Calculated properties

Within optB88-vdW//rev-vdW-DF2, *MoHOF3 → *MoOF3 + *H over Mo(110) (remark: this method puts whole depositions too far uphill) is found to have a reaction energy for separately adsorbed reactants and products of -0.67 eV.

The reaction Si-H* + Hf(MeCp)2Me(OMe) → Si-Hf(MeCp)2(OMe)* + CH4 (Hf(MeCp)2Me(OMe) = methoxo(methyl)bis(methylcyclopentadienyl)hafnium) on Si(100)-(2×1):H with one H per dimer atom (slab cell with a surface area of 1.18 nm²) was studied in r2SCAN+rVV10 (remark: not checked against measurements; the gaseous product is hardly bound there), where its ΔE_rxn (separated reactants → adsorbed products) equals -0.59 eV.

Within RPBE//r2SCAN+rVV10, the reaction benzotriazole → C6H4N3* + H* (by N-H scission, with the H going to the surface's N) on TiN(100) (clean surface) (slab cell with a surface area of 1.16 nm²) (remark: not checked against measurements) is found to have a ΔE_rxn (separated reactants → adsorbed products) of -0.05 eV.

the reaction cymene* → cyclo[C(CH(CH2)(CH3))CHCHC(CH3)CHCH]* + H* on Ru(10-15) (cymene: p-cymene) was studied in rev-vdW-DF2 (remark: not checked against measurements), where its reaction energy for separately adsorbed reactants and products equals -0.39 eV.

*Al(CH3)3Cl → *Al(CH3)3 + *Cl over Cu(111) was studied in r2SCAN+rVV10//rev-vdW-DF2 (remark: this method puts whole depositions too far uphill), where its reaction energy for separately adsorbed reactants and products equals -0.33 eV.

The reaction Si-O + HF → Si-F + H-O of one molecule with one Si-O bond in amorphous SiO2 of low density (at one 1.63 Å bond picked for a low product, with the attacked Si bonded to 4 O, and the leaving O to 2 Si at an angle of 160° to the bond) was studied in rev-vdW-DF2 on r2SCAN+rVV10 geometries (remark: the same calculation in r2SCAN+rVV10 missed its lab check on reaction energies; the glass is a bond-switching model), where its reaction energy relative to the gas-phase molecule and the pristine glass (negative = exothermic) equals -0.69 eV.

Within HSE06-D3(BJ)//r2SCAN+rVV10, the reaction O-[C3H9Si]* + Hf(NMe2)4 → O-Hf(NMe2)3* + [C3H9Si]NMe2 (Hf(NMe2)4 = tetrakis(dimethylamido)hafnium) at a full inhibitor layer of hexamethyldisilazane (bound by SiMe3(NHSiMe3) + H* → SiC3H9* + SiC3H11N; 2.5 per nm²), less one molecule per cell, on a-HfO2 slab with 6.7 surface OH per nm² (slab cell with a surface area of 1.19 nm²) (remark: not checked against measurements; one patch of a glass that a learned potential made; other bonds change too) is found to have a ΔE_rxn (separated reactants → adsorbed products) of -1.72 eV and a reaction energy to the fully separated products, referenced to the separated reactants of -0.68 eV.

the reaction Rh(Cp)* → Rh(cyclo[CCHCHCHCH])* + H* on Rh(211) was studied in r2SCAN+rVV10//rev-vdW-DF2 (remark: this method puts whole depositions too far uphill; the slab's lower magnetic state isn't used), where its reaction energy for separately adsorbed reactants and products equals 0.11 eV.